First-principles data

PBEsol run on B4 Hf1 Ta1 [P6/mmm, no. 191], (11-20) surface plane, 6.2 Å film finished: calculated electronic band gap = 0.0 eV
HSE06 run on SnGe7Te4 [Cm] finished: calculated electronic band gap = 0.0 eV